Simulation summary

According to HSE06, MgHg2Cd2S5 [Imm2, orthorhombic] (same cell size and shape as MgHg2Zn2S5) has an average distance from each atom to its closest neighbor of 2.444 Å and a mean distance between the cadmium site and the 4 closest atoms of 2.469 Å.

At the PBEsol level, NbPt2 [Immm, orthorhombic] (same cell size and shape as NbCo2) shows an average distance from each atom to its closest neighbor of 2.570 Å and a mean distance between the platinum site and the 12 closest atoms of 2.611 Å.

At the r2SCAN level, TiWPtAl3 [Amm2] (-3% uniaxial strain along [010], other dimensions held) shows an average distance from each atom to its closest neighbor of 2.597 Å, a minimum distance from W to its nearest neighbors of 2.582 Å and a distance from W to its farthest first-shell neighbor of 3.003 Å.

At the r2SCAN+D3(BJ) level, In2GaTeSe2 [P3m1, trigonal] (under uniaxial strain of +1.6% in the [11-20] direction, other dimensions fixed) shows an average distance from each atom to its closest neighbor of 2.636 Å, a minimum distance from In to its nearest neighbors of 2.602 Å and a distance from In to its farthest first-shell neighbor of 2.792 Å.